First-principles data

We ran MS1 on intermetallic TaNbRh6 (P4/mmm) and found that its DOS within ~0.2 eV of E_F is 0.404 states/eV per atom.
We ran WC on intermetallic ZrTaNb (P3m1) and found that its DOS within ~0.2 eV of E_F is 1.397 states/eV per atom and its avg. Fermi velocity v_F is 2.881 10⁵ m/s.
When manganese cobalt germanide (Mn2CoGe) (P4/mmm) is calculated with rVV10, the DOS within ~0.2 eV of E_F is 0.788 states/eV per atom, the avg. Fermi velocity v_F is 2.150 10⁵ m/s, the spin polarization around the Fermi energy is -33.12 %, the G_H is 92.85 GPa, the Hill-averaged Young's modulus is 237.8 GPa and the single-crystal elastic constant C11 is 256.8 GPa.
When intermetallic Ta3Ir2 (P4/mmm) is calculated with BLYP, the DOS within ~0.2 eV of E_F is 0.913 states/eV per atom.
When GaAl3N3Sb (P3m1) is calculated with LDA, the DOS within ~0.2 eV of E_F is 0.146 states/eV per atom.
When Heusler MnPd2In (+2% equibiaxial strain in (001)) is calculated with r2SCAN, the DOS within ~0.2 eV of E_F is 0.431 states/eV per atom, the avg. Fermi velocity v_F is 8.080 10⁵ m/s, the spin polarization around the Fermi energy is -19.28 %, the largest atomic spin magnetic moment is 4.317 Bohr magnetons, the μ_orb of the most magnetic element is 0.006 Bohr magnetons and the strain energy is 2.610 meV/atom. In experiments on unstrained MnPd2In (cubic, Fm-3m), the ordered moment is 4.3 μB (for Mn, 4.2 K).
We ran r2SCAN on cadmium tin telluride (CdSnTe2) (P4/mmm) (lattice parameters set to PbSnTe2 values) and found that its DOS within ~0.2 eV of E_F is 0.205 states/eV per atom, its avg. Fermi velocity v_F is 6.345 10⁵ m/s, its G_H is 18.38 GPa, its Hill-averaged Young's modulus is 45.09 GPa, its single-crystal elastic constant C11 is 52.29 GPa and its single-crystal elastic constant C12 is 17.57 GPa.
We ran rev-vdW-DF2 on Ti3STe5 (P3m1) (+3% equibiaxial strain in (0001)) and found that its DOS within ~0.2 eV of E_F is 0.577 states/eV per atom, its strain energy is 12.62 meV/atom and its ⟨σ_∥⟩ (tension positive) is 2.612 GPa.
We ran r2SCAN on WMoRu2 (P4/mmm) and found that its DOS within ~0.2 eV of E_F is 0.971 states/eV per atom, its avg. Fermi velocity v_F is 5.447 10⁵ m/s, its G_H is 130.6 GPa, its Hill-averaged Young's modulus is 343.8 GPa, its single-crystal elastic constant C11 is 551.5 GPa and its single-crystal elastic constant C12 is 136.5 GPa.
When intermetallic NbRuCu4 (F-43m) is calculated with MS1, the DOS within ~0.2 eV of E_F is 0.546 states/eV per atom.
When intermetallic BaZnPb2 (I4/mmm) (+1.5% uniaxial deformation along [110], cell otherwise fixed) is calculated with PBEsol, the DOS within ~0.2 eV of E_F is 0.484 states/eV per atom, the strain energy is 1.101 meV/atom and the σ (uniaxial, tension positive) is 0.896 GPa.
We ran PBEsol on intermetallic Pt4In3Tl (Fmmm) and found that its DOS within ~0.2 eV of E_F is 0.391 states/eV per atom, its G_H is 8.57 GPa, its Hill-averaged Young's modulus is 25.23 GPa, its Poisson's ratio (Voigt–Reuss–Hill average) is 0.471, its polycrystalline longitudinal sound velocity is 3.198 km s⁻¹ and its transverse wave speed c_T in a polycrystalline solid is 0.744 km s⁻¹.
When γ''-NbNi3 is calculated with SOGGA11, the DOS within ~0.2 eV of E_F is 0.485 states/eV per atom and the avg. Fermi velocity v_F is 3.610 10⁵ m/s.
When Hf2Nb2CN (P3m1) (lattice parameters set to Ti2Nb2CN values) is calculated with PBEsol, the DOS within ~0.2 eV of E_F is 0.556 states/eV per atom.
We ran PBEsol on RuPt5 (C2/m) (at 16 GPa) and found that its DOS within ~0.2 eV of E_F is 1.339 states/eV per atom, its G_H is 131.6 GPa, its Hill-averaged Young's modulus is 353.8 GPa, its Poisson's ratio (Voigt–Reuss–Hill average) is 0.345, its polycrystalline longitudinal sound velocity is 5.118 km s⁻¹ and its transverse wave speed c_T in a polycrystalline solid is 2.491 km s⁻¹.
When titanium niobium tantalum carbide (TiNb2TaC4) (P2/m) is calculated with PBEsol, the DOS within ~0.2 eV of E_F is 0.331 states/eV per atom.
When titanium arsenide (Ti3As) (Pm-3n) is calculated with rSCAN, the DOS within ~0.2 eV of E_F is 1.451 states/eV per atom.
We ran optPBE-vdW on Ti2ZrSe5Te (P3m1) (-1.5% equibiaxial strain in (0001)) and found that its DOS within ~0.2 eV of E_F is 0.305 states/eV per atom, its strain energy is 4.014 meV/atom and its ⟨σ_∥⟩ (tension positive) is -1.634 GPa.
When strontium platinum silver arsenide (Sr2Pt4AgAs3) (P-4m2) (lattice parameters set to Sr2Pt4AgSb3 values) is calculated with N12 (remark: doubtful), the DOS within ~0.2 eV of E_F is 0.553 states/eV per atom.
We ran AM05 on tin indium oxide (SnInO4) (I-4m2) (-3.6% equibiaxial strain in (110)) and found that its DOS within ~0.2 eV of E_F is 1.117 states/eV per atom.
When Ta5Ag (C2/m) is calculated with HISS, the DOS within ~0.2 eV of E_F is 0.545 states/eV per atom.
When mercury tin selenide (HgSn2Se3) (I4/mmm) is calculated with r2SCAN, the DOS within ~0.2 eV of E_F is 0.302 states/eV per atom.
When TaSiC2 (P-4m2) is calculated with HSE06, the DOS within ~0.2 eV of E_F is 0.389 states/eV per atom and the avg. Fermi velocity v_F is 4.955 10⁵ m/s.
We ran HSE06 on Ca2LiGe3Al4 (P-4m2) and found that its DOS within ~0.2 eV of E_F is 0.323 states/eV per atom.